Simulation summary

PBEsol+DMFT gives substitutional lithium on the zinc site (next to 4 Co and 8 Zn) in tetragonal MnCoZn2 (P4mm, #99) (site fraction 1/16) a largest lasting magnetic moment of any d shell in the paramagnetic regime of 2.985 Bohr magnetons and a largest instantaneous d-electron local moment of 3.287 Bohr magnetons.
PBEsol+DMFT gives the CuAl2-type dichromium boride (100) surface (5.1 Å thick film) a largest lasting magnetic moment of any d shell in the paramagnetic regime of 3.879 Bohr magnetons and a largest instantaneous d-electron local moment of 4.054 Bohr magnetons.